Calculated properties

r2SCAN gives a neutral In vacancy in ZrPtIn (space group F-43m) (In-rich) an energy of formation of 2.50 eV.
r2SCAN+rVV10 gives Mg3Se2S (space group P-3m1) a calculated E_g^dir of 3.50 eV.
r2SCAN predicts that filled skutterudite PrRu4As12 has a modulus of elasticity in shear of 81 GPa and an elastic modulus of 203 GPa.
the study of a defect in HSE06 (with r2SCAN+rVV10's lattice and size correction) gives a H interstitial in Cd3ZnTe4 (space group I-42m) a donor level below the CBM (HSE06) of 0.50 eV, a defect acceptor ionization energy E_A − E_V calculated with HSE06 of 1.21 eV, a HSE06 ionization energy of the deepest defect level, measured from the nearer band edge of 0.50 eV and a H⁺ interstitial formation energy at the valence band edge with respect to gas-phase H2 (HSE06 hybrid functional) of 1.05 eV.
HSE06 predicts that CdIn2GeAs4 (space group I-42m) has a calculated E_g^dir of 0.47 eV and a calculated band gap with SOC of 0.38 eV.
r2SCAN gives Zn11SnTe8Se4 (space group P1) a volume of 27.4 Å^3/atom.
r2SCAN+rVV10 gives CsGaTi2O6 (space group Immm) a volume of 14.3 Å^3/atom.
r2SCAN+U+rVV10 gives the (001) GeWO5 surface (space group P4/n) a surface energy of 0.52 J/m².
r2SCAN predicts that the neutral Ni vacancy in TaNiPt (space group Pmmn) has a net moment change per monovacancy (ΔM_vac) of 0.00 μ_B.
r2SCAN+rVV10 gives the (101) C12As4N12BrF31 surface (space group P1) a surface energy of 0.12 J/m².
r2SCAN gives the (001) Sr2HfO4 surface (space group Pbca) an E_vac − E_VBM of 4.29 eV.
G0W0@r2SCAN predicts that Ga3Al2O6(AsO4) (space group Pmn21) has a calculated G0W0 band gap of 6.28 eV.
r2SCAN gives Na2AgZn2TaO6 (space group C2/m) a net spin moment of 0.00 μB/atom.
r2SCAN predicts that the (10-11) CaAu3Al7 surface (space group R-3c) has a surface energy of 1.21 J/m².
r2SCAN+rVV10 predicts that MgCd4O5 (space group R-3m) has a modulus of elasticity in shear of 61 GPa and an elastic modulus of 162 GPa.
r2SCAN gives the (211) ScNi4As2 surface (space group P42/mnm) (NM calculation) a surface energy of 1.47 J/m².